Computed values

(-111)-oriented monoclinic HfO₂ after surface hydroxylation (2.3 × 10¹⁴ terminal and 2.3 × 10¹⁴ bridging OH groups/cm²), Hf atom (in C2H7HfO3; bonded to 3 O, and to 2 O of the surface) of the adsorbed product of the step O-Hf(OMe)3* + H2O → O-Hf(OH)(OMe)2* + MeOH (earlier: Hf(OMe)4 monomer binds at O-H and loses OMe as MeOH), surface concentration Γ = 0.76 nm⁻² by PBEsol ΔSCF on r2SCAN+rVV10 geometries (remark: its lab check passed, but had no case like this; its calibration, in a metal, may not carry over; the product may have lower forms; less sure for a transition metal in a compound) => BE(Hf 4f7/2) relative to E_vac of the surface prior to adsorption (single-line experimental calibration) 21.14 eV
a-SiO₂ (4.1 OH/nm²), Hf atom (in a molecule with no bond to the surface; bonded to 12 C) of intact adsorbed HfCp2Me2, surface concentration Γ = 0.69 nm⁻² by r2SCAN ΔSCF on r2SCAN+rVV10 geometries (remark: its lab check passed, but had no case like this; one small patch, and a learned potential made the glass; the surface is metastable, as it has a lower form; its calibration, in a metal, may not carry over; less sure for a transition metal in a compound) => BE(Hf 4f7/2) relative to E_vac of the surface prior to adsorption (single-line experimental calibration) 20.79 eV